Calculated properties

Calculations on the gas-phase reaction CH2CCHCHCHCCH → CH2CCCHCHCCH + H with a collision-limit estimate on ωB97M(2)//PBE0-D3(BJ) with Lindemann falloff (remark: not checked against measurements) yield a log10 of an upper bound on the rate constant in s⁻¹ (300 °C, in 100 Pa of N2) of -15.9.
Calculations on an O atom (bonded to 3 Ga; 3.32 Å from the defect) at an O vacancy with one H 2.3 Å away (charge -1; as H on metal; the missing O was bonded to 3 Ga; the metals nearest to the vacant site are Ga at 1.0 Å, Ga at 1.7 Å, Ga at 3.0 Å, Ga at 3.5 Å and Ga at 3.6 Å) in glassy Ga<sub>2</sub>O<sub>3</sub> with LAK on r2SCAN geometries (remark: such values missed their lab check; a learned potential made the glass; metals trap two of the electrons; includes a lasting rearrangement of the glass) yield a quadrupole coupling C_Q of ¹⁷O of 5.02 MHz.
Calculations on the recoil ejection of HfF4 from the surface of rearranged form of amorphous HfO2 with F, then modified (O replaced by 2 F: 2.5 per nm²) (kick along the outward normal to the group HfF4 as a whole with ligands that it shared with its neighbours, which has 1 Hf-F, 1 Hf-O and 3 F-Hf bonds to the surface and whose Hf lies 1.86 Å below the highest atom, 1.19 nm² cell at 0 K) with r2SCAN molecular dynamics (remark: not checked against measurements; a learned potential made the glass) yield an outward kinetic energy left to the HfF4 once it has escaped (estimated after a recoil of 9.912 eV) of 1.14 eV and an outward kinetic energy left to the HfF4 once it has escaped (estimated after a recoil of 16.52 eV) of 7.18 eV.
With r2SCAN + transition-state theory, we obtain for interstitial H in non-crystalline In-Ga oxide of metal ratio In:Ga = 1:5 (180-atom model no. 1) (remark: a learned potential made the glass; the activation energy is too high, to judge by measurements) a log10 of the defect's diffusivity in cm²/s (at 100 °C, Fermi level at the conduction band minimum, with trapping at charge -1) of -19.8 and a log10 of the defect's diffusivity in cm²/s (at 200 °C, Fermi level at the conduction band minimum, with trapping at charge -1) of -15.9.
Calculations on gaseous W(CO)5(PMe3) (name: pentacarbonyl(trimethylphosphine)tungsten) with ωB97M-V//ωB97X-D3(BJ) (remark: not checked against measurements; more diffuse functions might bind the anion more) yield an adiabatic electron affinity of 0.01 eV and an anion vertical detachment energy of 0.09 eV.
With harmonic transition-state theory on r2SCAN+rVV10//rev-vdW-DF2, we obtain for the reaction H2* → 2 H* on Al-terminated Al3Ta(110) precovered with 6.5 I per nm² (1.4 nm² cell) (remark: the same calculation in rev-vdW-DF2 missed its lab check on clean surfaces' barriers; the layer has a lower arrangement that the search missed; the layer rearranges into a higher form than its reference, and a lower one may exist; the saddle is mainly another motion than the bond's breaking) a log10 of the forward rate constant in s⁻¹ (200 °C) of 1.3, a log10 of the forward rate constant in s⁻¹ (300 °C) of 2.8, a log10 of the forward rate constant in s⁻¹ (400 °C) of 3.9 and a log10 of the reaction probability per collision from the gas (300 °C, if the layer doesn't block it) of -9.0.
Calculations on an interstitial Mg atom in amorphous SiOC with 9% C and no H (averaged over the lowest-energy site in each cell) with HSE06 on r2SCAN geometries (remark: not checked against measurements; the glass is a bond-switching model; a charge between them is left out, as it didn't stay on the guest) yield a transition level above valence band (+2/0) of 3.00 eV.
Calculations on tungsten incorporated on the hafnium sublattice neighboring gallium incorporated on the hafnium sublattice in HZO (No. 7) (polar orthorhombic phase, Hf and Zr in alternate (001) planes, charge -2, spin 3/2, about C1 symmetry, nucleus: Hf with 7 O at 2.04 to 2.26 Å, 3.43 Å from the atom with the most spin) with PBEsol on HSE06 geometries (remark: hardly checked against measurements for such a metal; the isotropic part lacks core polarization) yield an isotropic ¹⁷⁷Hf hyperfine coupling a of 5.53 MHz and an axial ¹⁷⁷Hf hyperfine coupling b (A∥ = a + 2b) of 0.20 MHz.
With DFT (r2SCAN), we obtain for the Cl-O pair (Cl off-centre on a vacant Ru site and interstitial O) in Ru (P63/mmc) (96-site supercell) (remark: not checked against measurements; may include binding to the vacancy beside Cl; the interaction reaches far, so further shells and periodic images may matter; only an order of magnitude, with no vibrational entropy) a log10 of the equilibrium pairing constant (the pairs' concentration over the product of the lone atoms', all per host atom, in dilute solution at 100 °C) of 19.0 and a log10 of the equilibrium pairing constant (the pairs' concentration over the product of the lone atoms', all per host atom, in dilute solution at 400 °C) of 10.4.
With DFT (r2SCAN), we obtain for a silicon monovacancy in zirconium orthosilicate (No. 141) (net magnetization 1 μB (q = -1), 0 μB (q = -2), metastable geometry for q = -2) (remark: one charge is never the lowest (negative U); one vibration describes it poorly; such barriers missed their lab check, and real ones can be far lower) a classical capture barrier from the configuration-coordinate curves (electron capture at charge -1) of 0.26 eV, a Marcus capture barrier (electron capture at charge -1) of 0.09 eV, a classical capture barrier from the configuration-coordinate curves (hole capture at charge -2) of 0.35 eV and a Marcus capture barrier (hole capture at charge -2) of 0.12 eV.
With RPBE//rev-vdW-DF2, we obtain for the SiBr* → Br* + Si* step on silicon-terminated Mo<sub>5</sub>Si<sub>3</sub>(110) (remark: not checked against measurements) a reaction energy (each species adsorbed separately) of -0.10 eV.
Calculations on the reaction Ti(N(CH3)2)2Cl* → Ti(N(CH3)2)2* + Cl* on Si/Ti-terminated C54-TiSi2(131) (axes a < b < c) with r2SCAN+rVV10//rev-vdW-DF2 (remark: the same calculation in rev-vdW-DF2 missed its lab check; the barrier may be too low, as DFT didn't follow the whole path) yield an activation barrier from the adsorbed reactant of 1.02 eV.
With r2SCAN on r2SCAN+rVV10 geometries, we obtain for the reaction Ca-O + H2 → Ca-H + H-O of one molecule with one Ca-O bond in amorphous CaMgSi2O6 (at one 2.33 Å bond picked as typical, with the attacked Ca bonded to 8 O, and the leaving O to 1 Si, 1 Mg and 2 Ca at angles of 84°, 91° and 140° to the bond) (remark: the same calculation in r2SCAN+rVV10 missed its lab check on reaction energies; a learned potential made the glass; other bonds change too; the search is unsure in glasses with a metal) a reaction energy (from the free gas and the empty glass, negative if favourable) of 2.05 eV.
Calculations on the etch step H(g) → H (on the site's neighbour Ge), with the surface's Ge-Ge parted (the first reaction of H• near the Ge-Ge back bond of (*Ge)2GeF2; once the site has reacted with 1 F2) on Ge(111) with a monolayer of F (one on each outermost Ge atom) (A<sub>cell</sub> = 1.25 nm²) with HSE06-D3(BJ)//r2SCAN+rVV10 with a ωB97M-V cluster correction (remark: not checked against measurements; an adsorbed atom starts beneath the surface) yield a reaction energy (from the separated reactants to the product) of -1.17 eV.
With RPBE ΔSCF on r2SCAN+rVV10 geometries, we obtain for a C atom (bonded to O and 2 C, and to Pd of the surface; C-O 1.35 Å, C-C 1.43 to 1.52 Å, C-surface Pd 2.16 Å) of intact adsorbed hexafluoroacetylacetone (enol) on clean (111) surface of palladium (0.95 nm⁻² coverage) (remark: its lab check passed, but had no case like this) a core-level C 1s binding energy (from the Fermi level, calibrated to one measured line) of 285.87 eV.
Calculations on Cr impurity in iridium monosilicide (No. 62) (rich limits from the elemental reference phases or the onset of spontaneous vacancy formation, neglecting secondary compound phases) with optB86b-vdW on r2SCAN geometries (remark: not checked against measurements) yield an equilibrium activation energy of diffusion as an interstitial, from its most stable site (Ir-rich) of 2.69 eV and an equilibrium activation energy of diffusion as an interstitial, from its most stable site (Si-rich) of 3.99 eV.
Calculations on an O atom (bonded to 1 In, 1 Ga and 2 Zn; 3.94 Å from the defect) at interstitial H (charge -1; as H on metal; nearest metals Ga at 1.7 Å, In at 1.9 Å, In at 2.3 Å, Zn at 3.2 Å and Ga at 3.5 Å) in amorphous oxide with a metal composition of In:Ga:Zn = 3:1:2 with DFT (r2SCAN) (remark: not checked against measurements; a learned potential made the glass; usually not the lowest form at this charge; without the cell's charged background, about 0.2 eV higher per unit of positive charge; with the core hole its sign may differ) yield an initial-state O 1s binding-energy shift (relative to its element's mean in the defect-free film) of 0.72 eV and an initial-state O 1s binding-energy shift (relative to the same atom without the defect) of -0.03 eV.
Calculations on tin at the Σ5 (210)[001] symmetric tilt grain boundary in bcc tungsten (0.90 nm² per solute atom) with DFT (r2SCAN) (remark: this method missed its lab check) yield a segregation energy from a substitutional site in bulk W (negative if bound) (most stable site) of -1.30 eV.
Calculations on the fourth transition state in the aqueous cleavage of the Si-N bond of Si(NH2)2(OH)-NHSiH3 (a cluster model of silicon nitride) by acid hydrolysis with H3O⁺ (4 further explicit waters, etchant at 1 mol/L, associative path; at this point: Si-O forms) with B3LYP-D4/C-PCM yield a Si-N distance (bond to the leaving group) of 1.773 Å, a magnitude of the imaginary frequency of 86 cm-1, a Si-O distance (forming bond) of 2.649 Å and an angle between the forming bond and the bond to the leaving group of 77 degrees.
With binary-encounter-Bethe (BEB) theory on Hartree-Fock orbitals with an ωB97M-V threshold, we obtain for gaseous FeBr2(CO) (name: dibromo(carbonyl)iron) (remark: not checked against measurements; its ionization threshold is unsure) an electron-impact ionization rate coefficient (Maxwellian electrons, kT = 2 eV) of 3.7e-16 m³/s, an electron-impact ionization rate coefficient (Maxwellian electrons, kT = 3 eV) of 3.1e-15 m³/s and an electron-impact ionization rate coefficient (Maxwellian electrons, kT = 5 eV) of 2e-14 m³/s.
Calculations on fluorine incorporated on the oxygen sublattice neighboring fluorine incorporated on the oxygen sublattice in α-aluminium oxide (No. 167) (charge -1, spin 1/2, about C1 symmetry, nucleus: F with 2 Al at 1.89 to 1.93 Å and 1 F at 2.06 Å, part of the defect, 1.89 Å from the atom with the most spin) with hybrid DFT (HSE06) (remark: this charge is never the stable one) yield a net spin on the atom (in its Voronoi cell) of 0.050 electrons, a net s spin on the atom (in its PAW sphere) of 0.001 electrons and a net p spin on the atom (in its PAW sphere) of 0.020 electrons.
With r2SCAN with semicore states, we obtain for an O atom (bonded to 2 In and 1 Ga at 1.89 to 2.14 Å) in amorphous In-Ga-Zn oxide (In:Ga:Zn = 4:1:1) (defect-free, quenched sample 5) (remark: such values missed their lab check; a learned potential made the glass) a quadrupole coupling C_Q of ¹⁷O of 4.84 MHz.
Calculations on the etch step (*N)3Si(NH2) + HCl(g) → (*N)2SiCl(NH2) + *NH (HCl breaking the Si-N back bond) on amorphous Si3N4 with 4.3 NH2 and 4.3 NH per nm² (initial Si site coordination: 4 N at 1.73/1.73/1.79/1.79 Å, A<sub>cell</sub> = 1.16 nm²) with RPBE//r2SCAN+rVV10 (remark: not checked against measurements; one patch of a glass that a learned potential made; one site of one small amorphous model; the surface is metastable, as it has a lower form) yield a reaction energy (from the separated reactants to the product, at the best site found) of -0.89 eV.
With PBEsol on r2SCAN geometries, we obtain for the recoil ejection of Mo from the surface of initially clean Mo(100) surface with S at a coverage of 1.3 × 10¹⁴ cm⁻² (out-of-plane outward kick to Mo, surface bonds 9 Mo-Mo and 1 Mo-S, 1.42 Å below the highest atom, 0.79 nm² cell, T 0 K) (remark: the same calculation in r2SCAN missed its lab check on differences between elements' cohesive energies) a frozen-atom removal energy (to take neutral Mo far away with every atom frozen) of 8.27 eV.